Computed values

Within RPBE//rev-vdW-DF2, the reaction SiFCH3* → SiCH3* + F* on Ir(111) (remark: not checked against measurements) is found to have a ΔrE for separately adsorbed species of 1.05 eV. Al-terminated Al3Ta(110) slab carrying adsorbed Al(N(CH3)2)Br2 was studied in optB88-vdW//rev-vdW-DF2 (remark: the same calculation in rev-vdW-DF2 missed its lab check), where its adsorption energy E_ads (negative = bound) equals -2.83 eV and its formation energy relative to Al(s), HBr(g), CH4(g), NH3(g) and H2(g) equals -3.64 eV. Within r²SCAN+rVV10, tetragonal P42/nmc HfO2 with Y and Ta substituting 3.12% and 3.12% of the cations, respectively (zero stress, one Hf30YTaO64 special quasirandom structure (SQS)) (remark: the cell is held, and may deform if free) is found to have an effective IR-active phonon frequency of 147 1/cm. the Σ7 (0001) twist grain boundary in hcp Ru was studied in DFT-r2SCAN (remark: not checked against measurements), where its W_sep equals 4.52 J m⁻². a periodic stack of TiO2 and SnO2 (001) layers sharing one rutile lattice (cation planes per layer: 2/1, stress-free, SG P21/c, axes: ideal rutile with a ≤ b, single domain, const. strain, T = 0 K) was studied in DFT (LDA) (remark: the same calculation in r2SCAN+rVV10 missed its lab check; the rutile cell can't hold a distortion that may lower it; its symmetry isn't settled; undoped rutile TiO2 comes out much too soft), where its mean zero-frequency dielectric permittivity ε(0) equals 58.7, its zero-frequency relative permittivity along the layer normal equals 48.0, its static relative permittivity along the a axis equals 64.0, its static permittivity εb equals 64.0 and its zero-frequency relative permittivity for E ∥ c equals 48.0. interstitial Cl in amorphous In-Zn oxide (In:Zn = 1:5) (at a site where it rests at charge -1 as a chloride ion, with Cl bonded to Zn at 2.55 Å, In at 2.55 Å, Zn at 2.77 Å, Zn at 2.81 Å, Fermi level at the conduction band minimum, against ½Cl2) was studied in DD-PBE0 (remark: a learned potential made the glass; not checked against measurements; one site in one model; includes a lasting rearrangement of the glass), where its E_f (q = -1) equals -1.21 eV. heavily phosphorus-doped Si3Ge (P-4m2, doping concentration 3.8 × 10²⁰ cm⁻³, 3.12% of the Ge sublattice) (ordered alloy host, periodically repeated neutral impurities of -42m point symmetry, r2SCAN lattice of the dopant-free host) was studied in DFT-r2SCAN (remark: not checked against measurements), where its mean nearest-neighbour distance of phosphorus equals 2.357 Å, its P off-centering distance equals 0.00 Å and its mean nearest-neighbour distance at the substitution site in the pristine host equals 2.396 Å. The band of the O-H stretch of weakly hydrogen-bonded OH bonded to Si (one mode per cell) at the reacting site after the step O-HfCl3* + H2S → O-HfCl2(SH)* + HCl (earlier: HfCl4 binds at O-H and loses Cl as HCl) on α-cristobalite SiO2(101) with 4.9 single silanols per nm² (1.6 nm² cell) was studied in r²SCAN+rVV10 (remark: such values missed their lab check in r2SCAN+rVV10; the product may have lower forms; rough for a hydrogen-bonded group), where its anharmonic vibrational frequency in the Morse approximation equals 3138 1/cm.